First-principles data

RPBE run on the Mo adatom on Si-terminated C11b MoSi2(001), ideal cut, lowest-energy termination (remark: the same calculation in r2SCAN missed its lab check on pure metals' adatoms; its lowest form is Mo on Si's site plus Si adatom; this ideal face wouldn't be stable in equilibrium; may not be converged with the cell's size) finished: activation energy of diffusion, formation plus migration (stoichiometric crystal at 300 °C) = 3.00 eV
r2SCAN+rVV10//rev-vdW-DF2 run on SiH3CH3(ads) → SiH2CH3(ads) + H(ads) on Si-terminated PtSi(011), axes b < a < c, at an Pt precoverage of 17.7 nm⁻², 1.58 nm² cell (remark: not checked against measurements; an adsorbed state may be short-lived; it may split as it lands) finished: reaction energy (each species adsorbed separately) = -1.31 eV
transition-state theory on HSE06-D3(BJ)//r2SCAN+rVV10 run on α-cristobalite SiO2(101) with 4.9 single silanols per nm², reaction O-WF5* + glycol → O-WF4(OCH2CH2OH)* + HF (co-reactant's ligand exchange; following O-H* + WF6 → O-WF5* + HF; the grafted W is bonded to one O of the surface), 1.63 nm² cell (remark: r2SCAN+rVV10 missed its lab check on barriers) finished: log10 of the rate constant of crossing the barrier in s⁻¹ (from the adsorbed state, 400 °C) = 3.7
HISS run on baddeleyite-type hafnium oxide, nearest-neighbor Nb_Hf–Si_Hf pair, net spin 0 μB at charge +1 and 1 μB at charge 0 (remark: such barriers missed their lab check, and real ones can be far lower) finished: classical capture barrier from the configuration-coordinate curves (electron capture at charge +1) = 0.31 eV, Marcus capture barrier (electron capture at charge +1) = 0.30 eV